Computed values

1. BaZn2Sn (R-3m): r2SCAN+SOC density of states within about 0.2 eV of the Fermi level 0.635 states/eV per atom, mean Fermi velocity 4.858 10⁵ m/s
2. Ti3Si4 (I4/mmm, #139), keeping the W3Si4 lattice: r2SCAN density of states within about 0.2 eV of the Fermi level 0.780 states/eV per atom
3. Ni2ScSi2 (I4/mmm, #139): HSE06 density of states within about 0.2 eV of the Fermi level 0.460 states/eV per atom
4. LaRu2In2C (P4/mmm): r2SCAN density of states within about 0.2 eV of the Fermi level 0.542 states/eV per atom
5. Au3Rh2 (I4/mmm, #139): HSE06 density of states within about 0.2 eV of the Fermi level 0.462 states/eV per atom, spin polarisation near the Fermi level -46.07 %, largest spin moment on one atom 1.376 μB
6. Hf2Si (I4/mcm), +2.4% biaxial strain in the (001) plane, other dimensions held: SCAN density of states within about 0.2 eV of the Fermi level 0.351 states/eV per atom
7. Ca2CuO3 (Immm), +0.5% uniaxial strain along [001]: mBEEF density of states within about 0.2 eV of the Fermi level 0.116 states/eV per atom
8. In3Ni2 (P-3m1, #164), +0.8% [11-20] uniaxial strain: LDA density of states within about 0.2 eV of the Fermi level 0.331 states/eV per atom, energy relative to the unstrained cell 0.477 meV/atom, uniaxial stress, positive in tension 0.982 GPa
9. AlZnTa2 (Amm2, #38): PBEsol density of states within about 0.2 eV of the Fermi level 0.469 states/eV per atom, mean Fermi velocity 3.884 10⁵ m/s, shear modulus (Hill average) 68.15 GPa, Young's modulus (Hill average) 180.5 GPa, Poisson's ratio (Hill average) 0.324, longitudinal speed of sound in a polycrystal 4.714 km/s
10. NbHf2N2 (R-3m, #166): optB86b-vdW density of states within about 0.2 eV of the Fermi level 0.413 states/eV per atom
11. Sc3LaS4 (Pm-3m, #221), under biaxial strain of +1.5% in the (001) plane, other dimensions fixed: PBEsol density of states within about 0.2 eV of the Fermi level 0.582 states/eV per atom, energy relative to the unstrained cell 7.011 meV/atom, mean in-plane stress, positive in tension 3.656 GPa
12. NbHfB2 (Amm2), on the lattice of NbWB2: HSE06 density of states within about 0.2 eV of the Fermi level 0.277 states/eV per atom, mean Fermi velocity 6.370 10⁵ m/s
13. Al3PtBa (I4mm, #107), keeping the BaPtSi3 lattice: HSE06 density of states within about 0.2 eV of the Fermi level 0.484 states/eV per atom
14. In3PtLa (I4mm, #107), under biaxial strain of +2% in the (001) plane, other dimensions fixed: HSE06 density of states within about 0.2 eV of the Fermi level 0.398 states/eV per atom, energy relative to the unstrained cell 9.022 meV/atom, mean in-plane stress, positive in tension 2.743 GPa
15. BaAsF (Cmcm, #63), +2% equibiaxial strain in (001): r2SCAN (remark: doubtful) density of states within about 0.2 eV of the Fermi level 0.170 states/eV per atom
16. D0a Cu3Ti, -1.5% [100] uniaxial strain: LDA density of states within about 0.2 eV of the Fermi level 0.649 states/eV per atom, energy relative to the unstrained cell 2.173 meV/atom, uniaxial stress, positive in tension -3.901 GPa
17. Ga4MgAgLa (P4/mmm, #123): r2SCAN density of states within about 0.2 eV of the Fermi level 0.432 states/eV per atom
18. NiRhTi2 (P4/mmm, #123), keeping the Sc2RhNi lattice: LDA density of states within about 0.2 eV of the Fermi level 1.562 states/eV per atom, mean Fermi velocity 2.447 10⁵ m/s
19. Cu3YCa2 (P4/mmm, #123): revTPSS density of states within about 0.2 eV of the Fermi level 0.721 states/eV per atom
20. BiYb2Te (R-3m, #166): HSE06 density of states within about 0.2 eV of the Fermi level 0.406 states/eV per atom, mean Fermi velocity 5.204 10⁵ m/s
21. Cu2ScY (P4/mmm, #123): LDA density of states within about 0.2 eV of the Fermi level 0.675 states/eV per atom, mean Fermi velocity 4.299 10⁵ m/s
22. Pt2Mo2Ti3Hf (I4mm, #107), under biaxial strain of +2.4% in the (110) plane, other dimensions fixed: r2SCAN+SOC density of states within about 0.2 eV of the Fermi level 0.649 states/eV per atom
23. Ni2CoFe (P4/mmm, #123), -1% equibiaxial strain in (001): r2SCAN+SOC density of states within about 0.2 eV of the Fermi level 0.545 states/eV per atom, largest spin moment on one atom 2.991 μB, largest orbital moment on one atom, in size 0.067 μB
24. rock-salt scandium monoselenide (Fm-3m, #225), -0.75% equibiaxial strain in (110): MS2 density of states within about 0.2 eV of the Fermi level 0.574 states/eV per atom, mean Fermi velocity 6.918 10⁵ m/s, energy relative to the unstrained cell 1.531 meV/atom, mean in-plane stress, positive in tension -1.205 GPa